Q: What does r2SCAN give for SnIn3Pt4La2 (space group P-4m2)?
A: The average Bader volume per La atom is 23.3 Å^3, the average Bader volume per Pt atom is 26.4 Å^3, the average Bader volume per In atom is 18.6 Å^3 and the average Bader volume per Sn atom is 21.1 Å^3.

Q: What does r2SCAN give for Mg3Pt4Cu (space group P4/mmm)?
A: The average Bader charge of Mg is 1.62 e, the average Bader charge of Pt is -1.28 e and the average Bader charge of Cu is 0.24 e.

Task: estimate the r2SCAN result for Nb5W4Mn (space group P4/mmm).
Answer: bare Drude plasma energy 6.14 eV, minimum unscreened plasma energy over polarizations 5.05 eV, lowest plasmon energy 22.90 eV, plasmonic quality factor −ε1/ε2 at 633 nm 0.19, total solar absorptance of an opaque surface 34 % and visible light transmittance of a 10 nm film 20 %

Q: What does r2SCAN give for La3Pd4Cu4 (space group Immm)?
A: The electric field gradient (EFG) Vzz at palladium nuclei is -2.51 ×10²¹ V/m², the EFG asymmetry (Pd) is 0.84, the absolute value of eQV_zz/h at the palladium nucleus is 40.0 MHz and the highest nuclear quadrupole resonance frequency of palladium is 10.9 MHz.

Q: What does r2SCAN give for Ga2IrSr (space group Pmmn)?
A: The R at λ = 450 nm is 40 %, the R at λ = 550 nm is 50 %, the R at λ = 633 nm is 50 % and the R at λ = 650 nm is 51 %.

Q: What does r2SCAN give for InZnNi4 (space group C2/m)?
A: The lightness (L*) is 76, the a* is 2, the CIELAB b* (+ yellow, − blue) is 6 and the CIE 1976 a,b chroma is 7.

Task: estimate the r2SCAN result for Ni4GeB (space group C2/c) (remark: elastically unstable).
Answer: stiffness coefficient c46 36.5 GPa

Task: estimate the r2SCAN+U shifted to the HSE06 gap result for Fe4SrO8 (space group P-1).
Answer: RI (long-wavelength limit) 2.22, ion-clamped dielectric constant 4.92, optical constant n at 589 nm 2.41, long-wavelength Δn 0.571, birefringence (λ = 589 nm) 0.880 and threshold energy for direct absorption of 1 per micrometer 1.88 eV